Calculated properties

Formula, Symmetry, Case, Functional, Density of states within about 0.2 eV of the Fermi energy [states/eV per atom]
La2AuZn, P4/mmm, "+2.4% biaxial strain in the (001) plane, other dimensions held", DFT-PBEsol, 0.983